First-principles data

Task: estimate the r2SCAN with HSE06 band edges result for interstitial Ba in Ba4Ti3O10 (space group Fmm2) (in the growth that favours it most) (remark: further charges may be stable).
Answer: formation energy in the +2 charge state with the Fermi level at the valence band maximum -1.35 eV

Q: What does r2SCAN with HSE06 band edges give for the point defect Mo_Nd in NdMoO₄Br (space group P1̄) (2i site at (0.1, 0.36, 0.23), under the growth conditions most favorable for the defect) (remark: further charges may be stable)?
A: The formation energy in the +3 charge state with the Fermi level at the valence band maximum is 0.31 eV and the formation energy in the +2 charge state with the Fermi level at the valence band maximum is 0.38 eV.

Task: estimate the r2SCAN with HSE06 band edges result for Cd vacancy in Cd5OS4 (space group I-4m2) (site 4e at 0 0 0.22, in the growth that favours it most) (remark: further charges may be stable).
Answer: formation energy in the -1 charge state with the Fermi level at the valence band maximum 4.21 eV

Task: estimate the r2SCAN with HSE06 band edges result for the point defect Al_Mg in magnesium orthosilicate (Mg₂SiO₄) (space group Cmc2₁) (4a position (0, 0.36, 0.17), optimal growth conditions for forming this defect) (remark: further charges may be stable).
Answer: formation energy in the +1 charge state with the Fermi level at the valence band maximum -3.50 eV and formation energy in the -1 charge state with the Fermi level at the valence band maximum 8.25 eV

Q: What does r2SCAN with HSE06 band edges give for the point defect La_Ba in Ba₂Zr₇O₁₆ (space group R3̄) (defect formation energy minimized over growth conditions) (remark: further charges may be stable)?
A: The formation energy in the +1 charge state with the Fermi level at the valence band maximum is -4.83 eV.

Q: What does r2SCAN with HSE06 band edges give for the point defect V_Sn in rutile tin dioxide (space group P4₂/mnm) (defect formation energy minimized over growth conditions)?
A: The formation energy in the +2 charge state with the Fermi level at the valence band maximum is 7.22 eV.

Q: What does r2SCAN with HSE06 band edges give for the point defect Ge_Hf in scheelite hafnium germanate (defect formation energy minimized over growth conditions) (remark: further charges may be stable)?
A: The formation energy in the -2 charge state with the Fermi level at the valence band maximum is 10.05 eV.

Task: estimate the r2SCAN with HSE06 band edges result for the point defect F_O in AgZnVO₄ (space group I4̄) (chemical potential limit: equilibrium with host decomposition phases).
Answer: formation energy in the +1 charge state with the Fermi level at the valence band maximum -0.67 eV

Task: estimate the r2SCAN with HSE06 band edges result for the point defect Mn_Hf in Hf₃SiO₈ (space group I4̄2m) (defect at 4d (0, 0.5, 0.25), synthesis conditions under which it forms most readily).
Answer: formation energy in the -3 charge state with the Fermi level at the valence band maximum 13.39 eV

Q: What does r2SCAN with HSE06 band edges give for the point defect S_N in ZnGaON (space group Pca2₁) (chemical potential limit: equilibrium with host decomposition phases)?
A: The formation energy in the +1 charge state with the Fermi level at the valence band maximum is -0.52 eV.

Task: estimate the r2SCAN with HSE06 band edges result for the point defect Siᵢ in titanium orthosilicate (TiSiO₄) (space group F4̄3m) (defect formation energy minimized over growth conditions) (remark: further charges may be stable).
Answer: formation energy in the +1 charge state with the Fermi level at the valence band maximum 0.20 eV

Task: estimate the r2SCAN with HSE06 band edges result for the point defect La_Ca in triclinic CaGe₂O₅ (defect formation energy minimized over growth conditions) (remark: further charges may be stable).
Answer: formation energy in the -1 charge state with the Fermi level at the valence band maximum 7.06 eV

Q: What does r2SCAN with HSE06 band edges give for the point defect Tm_La in La₂SiO₄Se (space group Pbcm) (Wyckoff 4c, x = 0.11, y = 0.25, z = 0, in the chemical potential limit that most favors the defect) (remark: further charges may be stable)?
A: The formation energy in the 0 charge state with the Fermi level at the valence band maximum is 0.64 eV.

Task: estimate the r2SCAN with HSE06 band edges result for the point defect Mg_Cu in BiCuW₂O₈ (space group P1̄) (defect formation energy minimized over growth conditions) (remark: further charges may be stable).
Answer: formation energy in the +1 charge state with the Fermi level at the valence band maximum -0.13 eV

Q: What does r2SCAN with HSE06 band edges give for Cr on Sn's site in Ca2Al2Sn2O9 (space group Pbcn) (in the growth that favours it most)?
A: The formation energy in the +1 charge state with the Fermi level at the valence band maximum is -1.04 eV and the formation energy in the 0 charge state with the Fermi level at the valence band maximum is 0.77 eV.

Q: What does r2SCAN with HSE06 band edges give for the point defect Nb_Mo in MoTeO₆ (space group R3̄) (chemical potential limit: equilibrium with host decomposition phases)?
A: The formation energy in the -1 charge state with the Fermi level at the valence band maximum is 2.08 eV.